According to r2SCAN meta-GGA, P-for-Ta substitution in amorphous Ir45Ta55 (mean value over the sites sampled) (remark: not checked against measurements; a learned potential made the glass; only 2 sites gave a value) has a substitution energy relative to bulk P and bulk Ta of -0.50 eV.
At the rev-vdW-DF2 level, one substitutional iridium atom on the molybdenum sublattice 1.2 Å below the hexagonal MoSi2(10-11) surface terminated by silicon (remark: this method missed its lab check on pure metals) shows a substitution energy of Ir for Mo relative to bulk Ir and bulk Mo of -0.28 eV and a segregation energy relative to the equivalent site 4.6 Å below the surface (negative if this site is favored) of -0.91 eV.
According to BEEF-vdW on rescaled rev-vdW-DF2 geometries, Mg_Si in C54-TiSi2(131) (Si/Ti termination, site depth 2.8 Å) (axis convention a < b < c) (remark: the same calculation in rev-vdW-DF2 missed its lab check on pure metals) has a substitution energy of Mg for Si relative to bulk Mg and bulk Si of 1.57 eV and a segregation energy relative to the equivalent site 4.6 Å below the surface (negative if this site is favored) of -0.03 eV.
At the r2SCAN+rVV10 on rescaled rev-vdW-DF2 geometries level, the RhAl(110) slab with one Ir atom substituted at the Rh site 4.3 Å below its Al/Rh-terminated surface (remark: the same calculation in rev-vdW-DF2 missed its lab check on pure metals; run without spin, though it may be magnetic) shows a substitution energy of Ir for Rh relative to bulk Ir and bulk Rh of 0.19 eV.
At the r2SCAN+rVV10 on rescaled rev-vdW-DF2 geometries level, Rh in place of one Co atom 3.0 Å below the Co/Si-terminated CoSi(100) surface (remark: the same calculation in rev-vdW-DF2 missed its lab check on pure metals; the slab may have a lower magnetic state; the clean slab may be magnetic) shows an E_f(Rh_Co) vs. solid Rh and FM bulk Co of -0.28 eV.
According to RPBE on rescaled rev-vdW-DF2 geometries, substitutional Ag on one Al site 2.9 Å below the Al-terminated NiAl(100) surface (remark: the same calculation in rev-vdW-DF2 missed its lab check on pure metals; the clean slab may be magnetic) has a substitution energy of Ag for Al relative to bulk Ag and bulk Al of 1.32 eV.
At the rev-vdW-DF2 level, Mg in place of one N atom 0.8 Å below the N-terminated ε-TaN(10-11) surface (Mg relaxes off the site) (remark: this method missed its lab check on pure metals) shows a defect formation energy of substitutional Mg at N site, referenced to elemental solid Mg and gaseous NH3 minus 3/2 H2 of 1.27 eV.
According to RPBE on rescaled rev-vdW-DF2 geometries, the Ir_Si defect in the topmost plane of the Si-terminated (011) surface of IrSi (indices refer to a cell with b < a < c) (remark: the same calculation in rev-vdW-DF2 missed its lab check on pure metals) has a substitution energy of Ir for Si relative to bulk Ir and bulk Si of 2.48 eV.
According to RPBE on r2SCAN geometries, P-for-Ta substitution in amorphous Cu50Ta50 (mean value over the sites sampled) (remark: not checked against measurements; a learned potential made the glass; only 2 sites gave a value) has a substitution energy relative to bulk P and bulk Ta of -0.88 eV.
At the r2SCAN+rVV10 on rescaled rev-vdW-DF2 geometries level, Zn-doped Ru(10-11) (one substitutional dopant, site 0.3 Å below the surface) (remark: the same calculation in rev-vdW-DF2 missed its lab check on pure metals) shows a substitution energy of Zn for Ru relative to bulk Zn and bulk Ru of -0.76 eV and a segregation energy relative to the equivalent site 4.4 Å below the surface (negative if this site is favored) of -1.18 eV.
According to rev-vdW-DF2, the Ti5Si3(0001) slab with one I atom substituted at the Si site 5.1 Å below its Si/Ti-terminated surface (remark: this method missed its lab check on pure metals; run without spin, though it may be magnetic) has an energy to replace one silicon atom with iodine, referred to gaseous HI less half a molecule of H2 and to solid silicon of 2.23 eV.
According to PBEsol on r2SCAN geometries, an V atom occupying an Ta site in amorphous Ta50N32O18 (mean value over the sites sampled) (remark: not checked against measurements; a learned potential made the glass) has a substitution energy relative to bulk V and bulk Ta of -0.25 eV.